Simulation summary

SOGGA run on NiCoPdPt3Si6 (Pm) (remark: doubtful) finished: mixing enthalpy with respect to Pmm2 Pt3PdNi2Si6 and Pmm2 Pt3PdCo2Si6 = -18.11 meV/atom